[r2SCAN meta-GGA] cubic calcium hexafluorotitanate [Fm-3m]: formation enthalpy = -3.9 eV per atom
[r2SCAN meta-GGA] L12 AlCu3 [Pm-3m] (remark: doubtful: it includes the strain energy of another functional's geometry): formation enthalpy = -0.2 eV per atom [measured: AlCu3 (phase not stated): formation enthalpy -16.8 kcal/mol (298 K)]
[r2SCAN meta-GGA] CdSnGePAs [P1]: formation enthalpy = -0.1 eV per atom
[DFT (PBEsol)] trigonal Pd12TiSc3 [P-3m1]: formation enthalpy = -0.8 eV per atom
[DFT (PBEsol)] BaAlBr6 [Fm-3m]: formation enthalpy = -1.3 eV per atom
[PET-OMat-S (machine-learned potential)] rhombohedral Pd4Au [R-3m]: formation enthalpy = 0.0 eV per atom
[r2SCAN+rVV10] trigonal Ag4CuCo3 [P3m1]: formation enthalpy = 0.3 eV per atom
[WC] monoclinic La3Si4Sn2 [C2/m] (remark: doubtful: it includes the strain energy of another functional's geometry): formation enthalpy = -0.6 eV per atom
[PET-MAD-S 1.6 (machine-learned potential)] ZrIrSn [P-62m]: formation enthalpy = -0.8 eV per atom
[DFT (PBEsol)] orthorhombic AuCo2Zr2 [Immm]: formation enthalpy = -0.4 eV per atom
[DFT (PBEsol)] tetragonal PbCuAu2S4 [I-42m]: formation enthalpy = -0.1 eV per atom
[HSE06 hybrid DFT] rhombohedral LiGe2 [R-3m] (remark: doubtful: it includes the strain energy of another functional's geometry): formation enthalpy = -0.1 eV per atom
[MACE-MPA-0 (machine-learned potential)] cubic HfCa6S8 [Fm-3m]: formation enthalpy = -2.1 eV per atom
[DFT (PBEsol)] orthorhombic Cu5Cr [Cmmm]: formation enthalpy = 0.2 eV per atom
[DFT (PBEsol)] monoclinic BiAlAg2O4 [P2/m]: formation enthalpy = -1.3 eV per atom
[r2SCAN meta-GGA] rhombohedral TaInCd2O6 [R3]: formation enthalpy = -2.1 eV per atom